Q: What does r²SCAN give for Ga substituting for Zn (Ga(Zn)) (next to 6 Ag and 4 Zn) in SrAg7Zn5 [C2, #5] (substitution level 1/10)?
A: The lattice constant a is 10.66 Å, the lattice constant b is 9.423 Å, the lattice constant c is 5.189 Å, the mean distance from the doped site to its 10 nearest neighbours is 2.806 Å and the change in volume per atom is 0.313 %.

Q: What does BEEF-vdW give for a neutral Se-on-C antisite defect (Se(C)) in a sheet of Ta3CSe3 (supercell of 28 atoms)?
A: The work function is 5.13 eV.

Q: What does HSE give for the (11-20) surface of Sc2SnN [P63/mmc, #194] (thickness t = 4.9 Å)?
A: The density of states within about 0.2 eV of the Fermi level is 0.605 states/eV per atom.

Task: estimate the HSE result for Sc4P2SeS [C2/c].
Answer: energy of formation -1.88 eV per atom

Task: estimate the SCAN+rVV10 result for OsTlO3 [R-3, #148] (remark: doubtful: the gap is so narrow that the bands may be crossed or inverted).
Answer: computed band gap 0.11 eV

Task: estimate the PET-OMat-S (machine-learned potential) result for a neutral Pd vacancy (Vac(Pd)) in VPdNi6 [P4/mmm, #123] (32-atom supercell, elemental reference states).
Answer: defect formation energy 1.44 eV

Q: What does r²SCAN give for the (010) surface of VCr5 [Cmmm, #65] (thickness t = 18.0 Å)?
A: The mean distance to the nearest neighbour is 2.434 Å, the distance between the film's outermost nuclei is 16.11 Å and the shortest distance between two atoms is 2.386 Å.

Task: estimate the PET-OMat-S (machine-learned potential) result for a neutral Sn-on-In antisite defect (Sn(In)) (10-fold site) in Ba2Sr3In5Sn [P-6m2, #187] (33-atom supercell, elemental reference states).
Answer: defect formation energy -0.31 eV

Task: estimate the GGA-PBEsol result for a neutral Li interstitial in Sr2ScRuO6 [R-3] (30-atom cell) (remark: not the ground state).
Answer: density of states within about 0.4 eV of the Fermi level 0.238 states/eV per atom, spin polarisation near the Fermi level -29.33 %, net spin moment of the cell 7.987 μB and largest spin moment on one atom 1.476 μB

Task: estimate the r²SCAN result for Ti6Al2P [P-62m].
Answer: density of states within about 0.4 eV of the Fermi level 0.815 states/eV per atom

Task: estimate the GGA-PBEsol result for the (001) surface of Hf2CrN3 [I4/mmm] (6.6 Å film).
Answer: net moment 0.43 μB per atom

Task: estimate the HSE result for Ge substituting for P (Ge(P)) in BaGaP2O8 [P-3, #147] (substitution level 1/6).
Answer: density of states within about 0.4 eV of the Fermi level 0.541 states/eV per atom

Q: What does DFT-LDA give for a neutral La vacancy (V(La)) (site 1 of 3) in La7Bi2SbN2 [I4/mmm, #139] (supercell of 24 atoms)?
A: The density of states within about 0.4 eV of the Fermi level is 0.707 states/eV per atom.

Task: estimate the r²SCAN result for Fe6Co [R-3m, #166] (remark: doubtful: it includes the strain energy of another functional's geometry).
Answer: energy of formation -0.05 eV per atom

Task: estimate the HSE result for O substituting for S (site 2 of 2) in Ge3STe2 [P1] (1 in 8).
Answer: computed widest gap near the Fermi level 0.848 eV and computed gap between filled and empty levels 0.848 eV

Q: What does PET-OMAD-S (machine-learned potential) give for Rb2AuBr4 [P4/mmm, #123]?
A: The bulk modulus is 11 GPa.

Q: What does GGA-PBEsol give for a neutral P vacancy in BaPdCu5P2 [P4/mmm] (36-atom cell)?
A: The density of states within about 0.4 eV of the Fermi level is 0.368 states/eV per atom.

Q: What does r²SCAN give for ordered NaTa0.5Nb0.5O3 [R3, #146] (remark: doubtful: two programs disagree under PBEsol)?
A: The hole mass (harmonic mean over directions) is 3.987 m_e.

Q: What does DFT-LDA give for the (001) surface of Mn3P [Cmcm, #63] (thickness t = 8.6 Å) (remark: not the ground state; doubtful)?
A: The density of states within about 0.2 eV of the Fermi level is 1.092 states/eV per atom, the spin polarisation near the Fermi level is -12.61 % and the largest spin moment on one atom is 3.485 μB.

Task: estimate the TM result for NbTe3 [P21/m, #11] (remark: doubtful: it includes the strain energy of another functional's geometry).
Answer: energy of formation -0.39 eV per atom

Task: estimate the HSE result for the (0001) surface of Fe3Ir [R-3m] (5.1 Å film).
Answer: computed band gap 0.00 eV

Q: What does r²SCAN give for a neutral Pd vacancy (V(Pd)) (site 3 of 4) in FePd9Sn2 [P4/mmm, #123] (supercell of 24 atoms)?
A: The density of states within about 0.4 eV of the Fermi level is 0.544 states/eV per atom, the spin polarisation near the Fermi level is -17.92 %, the net spin moment of the cell is 9.114 μB and the largest spin moment on one atom is 3.550 μB.

Q: What does GGA-PBEsol give for a neutral Rh vacancy (V(Rh)) in Hf3Rh2NiGa3 [P31m, #157] (supercell of 27 atoms)?
A: The density of states within about 0.4 eV of the Fermi level is 0.544 states/eV per atom.

Task: estimate the r²SCAN result for the (001) surface of Nb4O5 [P42/nmc, #137] (thickness t = 7.2 Å).
Answer: surface energy 2.14 J/m²

Task: estimate the HSE result for a neutral Li interstitial in Ti2WMoTe8 [Pmm2] (24-atom cell, from the pure elements) (remark: doubtful: it includes the strain energy of another functional's geometry).
Answer: defect formation energy -1.43 eV

Task: estimate the GGA-PBEsol result for a neutral H vacancy (V(H)) (site 2 of 3) in RbHSeO4 [P1, #1] (supercell of 42 atoms).
Answer: net spin moment of the cell 1 μB and largest spin moment on one atom 0.384 μB

Q: What does r²SCAN give for the (11-20) surface of AuAg3In [R3m, #160] (thickness t = 8.9 Å)?
A: The mean distance to the nearest neighbour is 2.817 Å, the distance between the film's outermost nuclei is 8.260 Å and the shortest distance between two atoms is 2.762 Å.

Q: What does r²SCAN give for Sn substituting for In (Sn(In)) (6-fold site) in Ni2AgIn [P-3m1, #164] (substitution level 1/9)?
A: The substitution energy is -0.36 eV.

Q: What does GGA-PBEsol give for ordered Na0.5Li0.5VSe1.25S0.75 [Cm, #8]?
A: The longitudinal speed of sound in a polycrystal is 5.425 km/s, the transverse speed of sound in a polycrystal is 3.236 km/s and the elastic Debye temperature is 419.1 K.

Task: estimate the vdW-DF3-opt1 result for Zn2GaNO2 [Cmc21].
Answer: mean electron mass 0.15 electron masses

Q: What does r²SCAN give for Sb substituting for Pb (Sb(Pb)) (next to 4 S and 2 Te) in ordered PbS0.5Te0.5 [P-1, #2] (substitution level 1/16)?
A: The computed widest gap near the Fermi level is 0.709 eV and the computed gap between filled and empty levels is 0.000 eV.

Task: estimate the optB88-vdW result for SrScCuTe3 [P21/m].
Answer: mean electron mass 0.63 electron masses